HF on Al-terminated Ni2Al3(10-11); rev-vdW-DF2; nearest surface Al distance from adsorbate F 2.14 Å; length of the F–H bond in the adsorbed state 0.99 Å